DFT results

When ordered Hf<sub>0.5</sub>Ti<sub>0.5</sub>ZrO (No. 1) (at a pressure of 1.5 GPa) is calculated with WC, the calculated VBM–CBM gap is 0.00 eV.
We ran HSE03 on NbNi2Si (Fm-3m) and found that its calculated VBM–CBM gap is 0.00 eV.
We ran SCAN+rVV10 on InSnSb (No. 107) (fixed InSnBi cell) (remark: doubtful: it relaxed to a cell whose proportions differ from the given one's by over 8%) and found that its calculated VBM–CBM gap is 0.00 eV.
When BiSb<sub>3</sub>Te<sub>3</sub> (No. 166) is calculated with rVV10, the calculated VBM–CBM gap is 0.00 eV.
We ran r²SCAN0 on C<sub>5</sub>H<sub>6</sub>N<sub>2</sub>O<sub>5</sub> (No. 2) (at a pressure of 4 GPa) and found that its calculated VBM–CBM gap is 4.42 eV.
When RbPtO<sub>6</sub>I (No. 163) is calculated with DFT-HSE06, the calculated VBM–CBM gap is 3.86 eV.
We ran MS0 on ordered SnTaS<sub>0.5</sub>Se<sub>3.5</sub> (No. 156) ((0001) biaxial strain, ε = -0.8%) and found that its calculated VBM–CBM gap is 0.00 eV.
When Ti<sub>2</sub>RuNiP<sub>2</sub> (No. 122) is calculated with DFT-HSE06, the calculated VBM–CBM gap is 1.01 eV.
We ran DFT-HSE06 on LiAgC<sub>2</sub>N<sub>2</sub> (No. 166) and found that its calculated VBM–CBM gap is 2.99 eV.
When RuAgF<sub>6</sub> (No. 163) (at a pressure of 10 GPa) is calculated with DFT-HSE06, the calculated VBM–CBM gap is 1.89 eV.
We ran DFT-HSE06 on HNiOF (No. 160) (parallel magnetic moments) and found that its calculated VBM–CBM gap is 5.24 eV.
We ran MS2 on YTiNO<sub>2</sub> (No. 24) and found that its calculated VBM–CBM gap is 1.75 eV.
When Rb<sub>2</sub>CdGeTe<sub>4</sub> (No. 121) (fixed Cs<sub>2</sub>CdGeTe<sub>4</sub> cell) is calculated with CAM-B3LYP, the calculated VBM–CBM gap is 4.23 eV.
When Sr<sub>2</sub>Au<sub>6</sub>Sn (No. 225) is calculated with TPSS, the calculated VBM–CBM gap is 0.00 eV.
We ran rMS-RPBEl on WRuCu (No. 107) ((110) biaxial strain, ε = +1%) and found that its calculated VBM–CBM gap is 0.00 eV.
We ran DFT-PBEsol on CoPt6Fe5 (Cmmm) (at 2.5 GPa) and found that its calculated VBM–CBM gap is 0.00 eV.
When ordered WS<sub>0.75</sub>Se<sub>1.25</sub> (No. 6) is calculated with HSE06@PBE, the calculated VBM–CBM gap is 1.37 eV.
When Cu4MnTe3Se (Cm) is calculated with DFT-HSE06, the calculated VBM–CBM gap is 0.00 eV.
When Hg<sub>5</sub>ZnSe<sub>5</sub>Te (No. 143) is calculated with DFT-PBEsol, the calculated VBM–CBM gap is 0.00 eV.
When Y<sub>3</sub>PdMg<sub>2</sub> (No. 123) is calculated with MS-PBEl, the calculated VBM–CBM gap is 0.00 eV.
We ran HSEsol on InAl5P2Sb4 (Cm) and found that its calculated VBM–CBM gap is 0.94 eV.
When C<sub>4</sub>H<sub>8</sub>N<sub>10</sub>O<sub>8</sub> (No. 2) (at a pressure of 3 GPa) is calculated with HSE06+D3(BJ), the calculated VBM–CBM gap is 3.63 eV.
We ran DFT-HSE06 on LaAu6Si2 (P4/mmm) (-0.8% biaxial strain in the (001) plane) and found that its calculated VBM–CBM gap is 0.00 eV.
When TiPdGe (No. 62) ((100) biaxial strain, ε = -1%) is calculated with DFT (LDA), the calculated VBM–CBM gap is 0.00 eV.